Computed values

crystal, symmetry, system, functional, remark, result
KInH2F4, "I422, tetragonal", -, mBEEF, -, conduction-band effective mass 0.96 m0
In4AsPSb2, "I-4, tetragonal", -, SOGGA, without LO-TO splitting, ω_max(Γ) 303 1/cm
BaAlZn2, Fm-3m, -, MN15-L, -, calculated band-gap energy 0.00 eV
B2 CoGa, Pm-3m, at 6 GPa, PET-OMAD-S (machine-learned potential), -, K0 210 GPa
Mg3CdHg2Te6, "C2/m, monoclinic", -, HSE06, -, lowest optical-branch frequency at the BZ center (negative for an imaginary mode) 30.44 1/cm
BiPS, P1, -, PET-MAD-S 1.6+D3(BJ) (machine-learned potential), "doubtful: the cells may differ in a second way, such as a distortion that only some of them made, so their differences needn't come from the stated change", largest normal-mode wavenumber at the simulation cell's Brillouin-zone center 446.6 1/cm
CuAl3As2Te2, P-4m2, on the lattice of CuGa3As2Te2, HSE06, -, lowest optical-branch frequency at the BZ center (negative for an imaginary mode) 52.79 1/cm
LaZrCo2Si2, "P-3m1, trigonal", (0001) in-plane biaxial strain of -3%, HSE06, -, average volume per atom 16.9 Å3/atom